We ran HSE06 + spin-orbit coupling on the In₀.₆₈₇₅Al₀.₃₁₂₅As₀.₆₂₅P₀.₃₇₅/In₀.₆₈₇₅Al₀.₂₅Ga₀.₀₆₂₅As heterojunction, (001) orientation, at the in-plane lattice constant of InP and found that its E_c(In₀.₆₈₇₅Al₀.₂₅Ga₀.₀₆₂₅As) - E_c(In₀.₆₈₇₅Al₀.₃₁₂₅As₀.₆₂₅P₀.₃₇₅) is -0.247 eV, its E_v(In₀.₆₈₇₅Al₀.₃₁₂₅As₀.₆₂₅P₀.₃₇₅) - E_v(In₀.₆₈₇₅Al₀.₂₅Ga₀.₀₆₂₅As) is -0.199 eV, its calculated band gap of In₀.₆₈₇₅Al₀.₃₁₂₅As₀.₆₂₅P₀.₃₇₅ is 1.358 eV and its calculated band gap of In₀.₆₈₇₅Al₀.₂₅Ga₀.₀₆₂₅As is 0.911 eV.
We ran DFT-r2SCAN on La3Sn7 on BAs(001) and found that its interface energy per unit area is -0.12 J m⁻².